DFT results

Within r2SCAN, a Ta-on-Nb substitution in tetragonal Zn3NbZr4 (space group P4/mmm) (1 in 4) is found to have a lattice parameter a of 3.387 Å, a lattice constant c of 13.22 Å, a ⟨d⟩ from the doped site to its 14 NNs of 3.119 Å and a relative change in volume per atom of 0.066 %.

the hexagonal InAuSc (11-20) surface (space group P-6m2) (9.3 Å film) was studied in r2SCAN, where its density of states within about 0.2 eV of the Fermi energy equals 0.915 states/eV per atom.